{"formula": "wurtzite AlN", "sg": "P63mc", "case": "Li on Al's site next to a vacancy of N, charge -2, spin 1/2, about Cs symmetry, nucleus: Li with 3 N at 1.98 to 2.02 Å, part of the defect, 3.14 Å from the atom with the most spin", "xc": "hybrid DFT (HSE06)", "isotropic HFCC of ⁷Li [MHz]": -0.87, "anisotropic ⁷Li hyperfine constant b (A∥ = a + 2b) [MHz]": 0.63, "CQ(⁷Li) [MHz]": -0.27, "quadrupole asymmetry parameter": 0.17, "net spin within the atom's Voronoi cell [electrons]": 0.019}
{"formula": "quartz (silica)", "sg": "#154", "case": "H_i–S_O center, net spin 1 μB at charge 0 and 0 μB at charge -1, in a metastable form at charge 0", "xc": "HISS", "remark": "one charge is never the lowest (negative U); this method missed its lab check", "transition level ε(0/−) measured from the VBM [eV]": 4.87, "transition level ε(0/−) measured down from the CBM [eV]": 4.10}